MgZnO2 in No. 166, +1.5% axial strain in the [11-20] direction; PBEsol+D3; average volume per atom 9.5 Å3/atom
GeSb2Te4, sheet, in-plane ε_xx = ε_yy = -1%; PBEsol; strain energy E_s 1.623 meV atom⁻¹; mean normal membrane stress (tension positive) -1.232 N/m
AgAlTe2 in I-42d; revTPSS; computed band gap 1.39 eV [experiment: band gap = 2.35 eV (chalcopyrite)]
Li4CuF5 in I4/mmm; PBE; D(E) averaged from about 0.2 eV below to about 0.2 eV above E_F 0.072 states/eV per atom
VAg3 in No. 221, +1% axial strain in the [111] direction; PBE; D(E) averaged from about 0.2 eV below to about 0.2 eV above E_F 0.690 states/eV per atom; Fermi-surface average of v_F 3.332 10⁵ m/s; spin polarization around the Fermi energy 38.47 %; largest single-site spin moment (m_max) 2.765 μ_B; strain energy E_s 0.599 meV atom⁻¹; σ_uniaxial (tensile > 0) 1.148 GPa
LiOH in R3m, -4.5% uniaxial strain along [0001]; SevenNet-l3i5 (machine-learned potential); strain energy E_s 4.352 meV atom⁻¹; σ_uniaxial (tensile > 0) -3.684 GPa
MgGeZn2O4 in No. 111; PBE; formation enthalpy -1.50 eV/atom
W2IrAg in No. 25, under 12 GPa pressure; PBE; average volume per atom 15.0 Å3/atom
Mo2W3N5 in P-6m2; PET-OMat-S (machine-learned potential); formation enthalpy -0.29 eV/atom
Al2TeSe in R3m; LDA (remark: without LO-TO splitting); highest Γ-point phonon frequency 454 1/cm
Ge3Hf3N8 in Pm; TPSS (remark: doubtful); harmonic mean of the directional hole effective masses 2.226 m0
L12 Ni3In; PBE; net spin moment 0.17 μ_B/atom
ZrTi3O8 in No. 21, +2.4% [100]/[010] shear strain; GFN1-xTB (tight binding) (remark: doubtful: the cells may differ in a second way, such as a distortion that only some of them made, so their differences needn't come from the stated change); effective mass of electrons 1.57 m0
CrZrHfN3 in P3m1; r2SCAN; computed band gap 0.00 eV
Co2ZrSi6 in No. 164; PBEsol; computed band gap 0.00 eV
TaSiC2 in No. 156; PBE; average volume per atom 12.4 Å3/atom
LuVHg in No. 42, -1% equibiaxial strain in (010); vdW-DF-cx; net spin moment 0.00 μ_B/atom
Al6Se5S, sheet, in-plane ε_xx = ε_yy = +0.5%; PBEsol; strain energy E_s 0.290 meV atom⁻¹; mean normal membrane stress (tension positive) 0.473 N/m
Nb4As3P in No. 5, +0.8% equibiaxial strain in (010); PBEsol; computed band gap 0.00 eV
GeSi11 in No. 21; PBEsol; D(E) averaged from about 0.4 eV below to about 0.4 eV above E_F 0.357 states/eV per atom
Ge2STe in No. 6, +2% equibiaxial strain in (001); PBE; strain energy E_s 4.614 meV atom⁻¹; average in-plane normal stress (+ tensile, − compressive) 1.504 GPa
Si2GeSn in No. 187, +2.4% equibiaxial strain in (0001); optB88-vdW; D(E) averaged from about 0.2 eV below to about 0.2 eV above E_F 0.114 states/eV per atom
2H-GaAs; LDA; formation enthalpy -0.31 eV/atom [experiment: GaAs (F-43m): formation enthalpy = -71 kJ/mol (298 K)]
Al3SbAs2 in No. 156, fixed Ga3SbAs2 cell; r2SCAN; computed smallest valence-to-conduction band gap at the same k-point 1.276 eV
CaMgZn4As4 in No. 10, ε_biax = -3.6% in the (001) plane, all other strains zero; PBEsol; lowest ω_opt(Γ) (< 0 if imaginary) 66.61 1/cm
BaSrTi2O6 in Fm-3m; WC; formation enthalpy -3.38 eV/atom
hexagonal CdS, ε_biax = +2.4% in the (0001) plane, all other strains zero; PBEsol; lowest ω_opt(Γ) (< 0 if imaginary) 46.01 1/cm
MgCuZn in No. 74; PET-MAD-S 1.6 (machine-learned potential); average volume per atom 14.8 Å3/atom
GeSSe in P-3m1; LDA; D(E) averaged from about 0.2 eV below to about 0.2 eV above E_F 0.226 states/eV per atom; shear modulus (VRH average) 21.30 GPa; modulus of elasticity (Hill average) 54.79 GPa; C11 134.8 GPa; C12 55.18 GPa; C13 19.28 GPa
Ba2LaCu3O7 in No. 47, +3% equibiaxial strain in (001); PBEsol (remark: doubtful); D(E) averaged from about 0.4 eV below to about 0.4 eV above E_F 0.413 states/eV per atom; strain energy E_s 18.64 meV atom⁻¹
TiOCl, sheet, in-plane ε_xx = ε_yy = +1.2%; PBEsol; mean nearest-neighbor separation 2.150 Å; thickness excluding van der Waals radii 4.867 Å; smallest first-neighbour distance of chlorine 2.410 Å; longest Cl–neighbour distance in the first coordination sphere 2.410 Å
HfSn2S4Se2, sheet, -2.4% biaxial strain in its plane; PBE; mean nearest-neighbor separation 2.581 Å; thickness excluding van der Waals radii 3.282 Å; smallest first-neighbour distance of selenium 2.665 Å; longest Se–neighbour distance in the first coordination sphere 2.753 Å